amorphous SiO$_{2}$ with 4.1 F atoms/nm², C atom (bonded to 2 H, N and C) of intact adsorbed (3-aminopropyl)triethoxysilane, coverage 0.69 per nm² by r²SCAN ΔSCF on r²SCAN+rVV10 geometries (remark: not checked against measurements; one small patch, and a learned potential made the glass; the surface is metastable, as it has a lower form) -> core-level C 1s binding-energy shift (relative to C bonded to 2 H, N and C in gaseous APTES) 0.95 eV, initial-state part of the C 1s shift (relative to C bonded to 2 H, N and C in gaseous APTES) 1.78 eV, final-state (screening) part of the C 1s shift (relative to C bonded to 2 H, N and C in gaseous APTES) -0.83 eV
unpassivated silicon (100) in the p(2×2) tilted-dimer structure, C atom (bonded to H, 2 C and Pt; one of 2 alike) of intact adsorbed Pt(MeCp)Me3, coverage 0.85 per nm² by HSE06 ΔSCF on r²SCAN+rVV10 geometries (remark: not checked against measurements; partly dissociated, with a bond stretched by over 18%; at best metastable, as a reacted form is lower) -> core-level C 1s binding-energy shift (relative to C bonded to H, 2 C and Pt in gaseous Pt(MeCp)Me3, a mean over 2 such atoms) -0.41 eV
clean rutile TiO$_{2}$(110), C atom (in C2H6In; bonded to 3 H and In; one of 2 alike) of the adsorbed product of the step InMe3 → InMe2* + Me*, coverage 0.87 per nm² by r²SCAN ΔSCF on r²SCAN+rVV10 geometries (remark: not checked against measurements; the product may have lower forms) -> core-level C 1s binding-energy shift (relative to C bonded to 3 H and In in gaseous InMe3) 0.19 eV, initial-state part of the C 1s shift (relative to C bonded to 3 H and In in gaseous InMe3) 1.37 eV, final-state (screening) part of the C 1s shift (relative to C bonded to 3 H and In in gaseous InMe3) -1.18 eV
hydroxylated (0001) surface of α-Al$_{2}$O$_{3}$ with a bridging OH density of 15.3 nm⁻², C atom (in a molecule with no bond to the surface; bonded to 3 H and N; one of 4 alike) of intact adsorbed W(NtBu)2(NMe2)2, coverage 0.73 per nm² by PBEsol ΔSCF on r²SCAN+rVV10 geometries (remark: not checked against measurements) -> core-level C 1s binding-energy shift (relative to C bonded to 3 H and N in gaseous W(NtBu)2(NMe2)2) -0.94 eV
bare monoclinic HfO2(-111), C atom (in C2H5; bonded to 2 H and C, and to Hf of the surface) of the adsorbed product of the step GaEt3 → GaEt2* + Et*, coverage 0.76 per nm² by PBEsol ΔSCF on r²SCAN+rVV10 geometries (remark: not checked against measurements; the product may have lower forms) -> core-level C 1s binding-energy shift (relative to C bonded to 3 H and C in gaseous GaEt3) -2.68 eV
p(2×2) asymmetric-dimer phase of clean Si$_{0.5}$Ge$_{0.5}$(100), C atom (bonded to H and 2 C, and to Si of the surface) of intact adsorbed Ru(EtCp)2, coverage 0.82 per nm² by PBEsol ΔSCF on r²SCAN+rVV10 geometries (remark: not checked against measurements; one random arrangement of the alloy; partly dissociated, with a bond stretched by over 18%) -> core-level C 1s binding-energy shift (relative to C bonded to H, 2 C and Ru in gaseous Ru(EtCp)2, 1.43, 1.43 and 2.18 Å from its heavy neighbours) -0.54 eV
bare β-Si3N4(0001), C atom (in C2H8NSi; bonded to 3 H and N; one of 2 alike) of reacted SiH3(NMe2) (split into C2H8NSi (on N and Si) and H (on Si)), coverage 0.67 per nm² by PBEsol ΔSCF on r²SCAN+rVV10 geometries (remark: not checked against measurements; the surface is metastable, as it has a lower form; other products may be lower) -> core-level C 1s binding-energy shift (relative to C bonded to 3 H and N in gaseous SiH3(NMe2)) 0.22 eV
SiO$_{2}$/4H-SiC (polar faces), C atom (bonded to 4 Si at 1.77 to 1.87 Å; 2.8 Å from the defect's centre; 1.6 Å into the 4H-SiC from the interface at the Si face (0001) of 4H-SiC) at interstitial H (charge +1; 1.1 Å into the amorphous SiO2 from the interface at the Si face (0001) of 4H-SiC) in a stack by HSE06 ΔSCF (remark: atoms' shifts narrowly missed their lab check; one small model of the interface) -> core-level C 1s binding-energy shift (relative to the same atom without the defect) 1.61 eV
H-covered Ru(0001) (θ = 1 ML, fcc sites), C atom (in a molecule with no bond to the surface; bonded to N and 2 C; C-N 1.38 Å, C-C 1.40 to 1.41 Å) of intact adsorbed benzotriazole, coverage 0.99 per nm² by PBEsol ΔSCF on r²SCAN+rVV10 geometries (remark: not checked against measurements; a charge-transfer final state, so the main line may lie higher) -> core-level C 1s binding-energy shift (relative to C bonded to N and 2 C in gaseous benzotriazole, 1.38, 1.40 and 1.41 Å from its heavy neighbours, after adding the adsorbate-free surface's work function) -1.17 eV
adsorbate-free W (110) facet, C atom (bonded to H, 2 C and Hf, and to W of the surface) of intact adsorbed HfCp(NMe2)3, coverage 0.88 per nm² by RPBE ΔSCF on r²SCAN+rVV10 geometries (remark: not checked against measurements; partly dissociated, with a bond stretched by over 18%) -> core-level C 1s binding-energy shift (relative to C bonded to H, 2 C and Hf in gaseous HfCp(NMe2)3, after adding the adsorbate-free surface's work function) -1.16 eV